DFT results

With DFT-PBEsol, we obtain for W substituting for Zr (next to 6 Ge and 4 Si) in ZrTiSi2Ge2 (P2) (1 in 4) a substitution energy of 1.21 eV.